Computed values

1. NbSeO₅ [P1, triclinic], substitutional tantalum impurity at the niobium site (6-fold site), site fraction 1/4: PBEsol substitution energy E_sub -0.59 eV